Calculated properties

- alpha-Al2O3 in R-3c, La on Al's site, charge +2, spin 1, about C1 symmetry, nucleus: O with 3 Al at 1.88 to 2.00 Å and 1 O at 2.12 Å, with the most spin, mean of 2 alike: DD-PBE0 on HSE06 geometries ¹⁷O A<sub>iso</sub> -31.8 MHz, ¹⁷O axial hyperfine parameter b with A∥ = a + 2b -47.4 MHz, nuclear quadrupole coupling constant of ¹⁷O -9.82 MHz, ∫(ρ↑ − ρ↓) dV over the atom's Voronoi cell 0.578 electrons
- low quartz (SiO<sub>2</sub>), zirconium replacing silicon neighboring an oxygen vacancy, charge +1, spin 1/2, about C1 symmetry, nucleus: O with 2 Si at 1.59 to 1.64 Å, 1.59 Å from the atom with the most spin: r2SCAN on HSE06 geometries (remark: this charge is never the stable one; in a test radical the isotropic part was over 25% off the all-electron value) ¹⁷O A<sub>iso</sub> -56.9 MHz, ¹⁷O axial hyperfine parameter b with A∥ = a + 2b -10.0 MHz
- monoclinic HfO<sub>2</sub>, cobalt replacing hafnium, charge +1, spin 1, about C1 symmetry, nucleus: O with 1 Co at 1.97 Å and 2 Hf at 2.36 to 2.37 Å, 1.97 Å from the atom with the most spin: PBEsol on HSE06 geometries (remark: a lower, rearranged state exists; the ground state is unsure; another electronic state than HSE06's) ¹⁷O A<sub>iso</sub> -12.0 MHz, ¹⁷O axial hyperfine parameter b with A∥ = a + 2b -32.2 MHz, nuclear quadrupole coupling constant of ¹⁷O -2.78 MHz, ∫(ρ↑ − ρ↓) dV over the atom's Voronoi cell 0.513 electrons
- zinc oxide (ZnO), nitrogen replacing oxygen neighboring hydrogen in an interstitial position, charge +1, spin 1/2, about Cs symmetry, nucleus: O with 4 Zn at 1.91 to 2.00 Å, 3.23 Å from the atom with the most spin, mean of 2 alike: DD-PBE0 on HSE06 geometries ¹⁷O A<sub>iso</sub> -2.46 MHz, ¹⁷O axial hyperfine parameter b with A∥ = a + 2b -4.28 MHz, nuclear quadrupole coupling constant of ¹⁷O -0.90 MHz, ∫(ρ↑ − ρ↓) dV over the atom's Voronoi cell 0.022 electrons